## corundum (aluminum oxide), calcium–vacancy complex (CaAl–VO), charge +2, spin 1/2, about C1 symmetry, nucleus: Al with 6 O at 1.85 to 1.95 Å, 1.94 Å from the atom with the most spin
HSE results
remark: the isotropic part lacks core polarization
isotropic ²⁷Al hyperfine coupling a: -16.2 MHz
axial ²⁷Al hyperfine coupling b (A∥ = a + 2b): 1.06 MHz